| Crystal | Symmetry | Functional | Remark | Highest spin moment of any atom [μB] |
|---|---|---|---|---|
| La2FeAlO6 | P4/mmm | r2SCAN meta-GGA | doubtful | 3.687 |